At the DD-r²SCAN + one-dimensional multiphonon theory with HSE06 coupling level, B on C's site next to interstitial H in 4H-SiC (P63mc) (on the quasi-cubic site of C, net spin 1 μB at charge -1 and 0 μB at charge -2) (remark: one charge is never the lowest (negative U); the pair isn't bound at some charges; one vibration describes it poorly; such values missed their lab check badly, and real capture can be far faster) shows a direct multiphonon capture cross-section at 300 K (electron capture at charge -1) of 6e-18 cm².
According to HISS + one-dimensional multiphonon theory with HSE06 coupling, zinc at the gallium position neighboring the gallium vacancy (Zn<sub>Ga</sub>–V<sub>Ga</sub>) in wurtzite GaN (No. 186) (net spin 3 μB at charge -1 and 2 μB at charge -2) (remark: the spin is unsure; the pair isn't bound at some charges; from an extrapolated curve; other routes probably dominate; such values missed their lab check badly, and real capture can be far faster) has a direct multiphonon capture cross-section at 300 K (electron capture at charge -1) of 5.4e-24 cm² and a direct multiphonon capture cross-section at 300 K (hole capture at charge -2) of 1.2e-20 cm².
According to HISS + one-dimensional multiphonon theory with HSE06 coupling, phosphorus at the oxygen position (P<sub>O</sub>) in beta-Ga<sub>2</sub>O<sub>3</sub> (No. 12) (on the O site with 3 Ga neighbours at a mean 1.91 Å, net spin 0 μB at charge +1 and 1 μB at charge 0, in a metastable form at charge +1) (remark: a lower electronic state was found; one charge is never the lowest (negative U); one vibration describes it poorly; from an extrapolated curve; other routes probably dominate; such values missed their lab check badly, and real capture can be far faster) has a direct multiphonon capture cross-section at 300 K (electron capture at charge +1) of 2e-19 cm².
According to HISS + one-dimensional multiphonon theory with HSE06 coupling, silicon at the aluminum position neighboring the aluminum vacancy (Si<sub>Al</sub>–V<sub>Al</sub>) in 2H-AlN (net spin 3 μB at charge +1 and 2 μB at charge 0) (remark: the spin is unsure; from an extrapolated curve; such values missed their lab check badly, and real capture can be far faster) has a direct multiphonon capture cross-section at 300 K (hole capture at charge 0) of 5.8e-18 cm².